{"compound": "initially unpassivated tantalum (110) surface with oxygen adsorbed to an areal density of 6.5 atoms/nm²", "system": "cell area 0.92 nm²", "method": "r²SCAN+rVV10", "mean Bader charge before the modification (surface Ta bonded to 2 O of the added atoms) [e]": -0.12, "mean Bader charge after the modification (surface Ta bonded to 2 O of the added atoms) [e]": 0.72, "mean length of the intact back bonds to Ta before the modification (surface Ta bonded to 2 O of the added atoms) [Å]": 2.825, "mean length of the intact back bonds to Ta after the modification (surface Ta bonded to 2 O of the added atoms) [Å]": 2.889}
{"compound": "a single W adatom on Rh(111) under 3% of biaxial compression", "method": "r²SCAN+rVV10", "remark": "this method missed its lab check on metal adatoms; the slab's magnetism may be an artefact", "adsorption energy from the free atom (negative if bound) [eV]": -6.066}
{"compound": "Al(C2H5)Cp adsorbed on Al-terminated Ni2Al3(10-11)", "method": "rev-vdW-DF2", "remark": "this method missed its lab check; an adsorbate's ring lies on the surface, and has nearly left its metal", "formation energy (against Al(s), CH4(g) and H2(g)) [eV]": 5.61}
{"compound": "the reaction AlH(CH3)2* → Al(CH3)2* + H* on Al/Rh-terminated RhAl(110) precovered with 7.9 CH3 per nm²", "system": "1.01 nm² cell", "method": "rev-vdW-DF2", "remark": "this method puts whole depositions too far uphill", "reaction energy (each species adsorbed separately) [eV]": -0.32}